Simulation summary

When Al-on-Hf substitutional defect near the amorphous HfO2/amorphous Al2O3 heterointerface (2.2 Å deep in the a-HfO2 layer measured from interface 2, bonded to 6 O) is calculated with DFT-r2SCAN (remark: one site in one model; shallow levels aren't counted), the stable charge with the Fermi level at the VBM of amorphous HfO2 is 1 e and the stable charge with the Fermi level at the CBM of amorphous HfO2 is -1 e.
We ran DFT-r2SCAN on V_O–H complex near the a-HfO2/a-SiO2 interface, model 2 (1.0 Å deep in a-HfO2, measured from interface 1) (remark: one site in one model; shallow levels aren't counted; the passivant doesn't stay bonded at the defect; a nearby site is lower; a lower state of another sort isn't counted; its depth differs with its charge) and found that its stable charge with the Fermi level at the VBM of amorphous HfO2 is 3 e and its stable charge with the Fermi level at the CBM of amorphous HfO2 is 1 e.